DFT results

With ωB97X-D3(BJ), we obtain for the reactant complex of the gas-phase reaction Hf(N(CH3)2)4 + cyclo[NHSiH2NHSiH2] → Hf(cyclo[NSiH2NHSiH2])(N(CH3)2)3 + HN(CH3)2 (singlet; second reactant: a molecular model of a silazane ring of two Si; surface modeled: silicon nitride) a Σq_Hirshfeld (atoms of reactant 1) of 0.06 e. Calculations on the product adduct in the gas-phase ligand-exchange reaction of WCl5 with Zn(C2H5)2 to give W(C2H5)Cl4 and Zn(C2H5)Cl (S = 1/2) with ωB97X-V yield a Σq_Hirshfeld (atoms of reactant 1) of -0.20 e and a spin density summed over the first reactant's atoms of 0.98. With ωB97X-D3(BJ), we obtain for the reactant complex of the gas-phase oxidative addition Ru(PhEt) + H2O → RuH(PhEt)(OH) (triplet; PhEt: ethylbenzene) a Σq_Hirshfeld (atoms of reactant 1) of -0.14 e and a spin density summed over the first reactant's atoms of 1.95. With ωB97X-V, we obtain for the exit-channel complex of the gas-phase ReF6 + H → ReF5 + HF abstraction (triplet state) a Σq_Hirshfeld (atoms of reactant 1) of -0.28 e and a spin density summed over the first reactant's atoms of 2.00. With ωB97X-D3(BJ), we obtain for the prereaction complex for gas-phase formation of RhH(NH2)Cl3 from RhCl3 and NH3 by oxidative addition (OA) (2S+1 = 1) a Σq_Hirshfeld (atoms of reactant 1) of -0.36 e. Calculations on the reactant complex of the gas-phase abstraction Ni(acac)2 + H → Ni(CH3C(O)CHC(CH2)O)(acac) + H2 (quartet; acac: acetylacetonate) with ωB97X-D3(BJ) yield a Σq_Hirshfeld (atoms of reactant 1) of -0.02 e and a spin density summed over the first reactant's atoms of 2.04.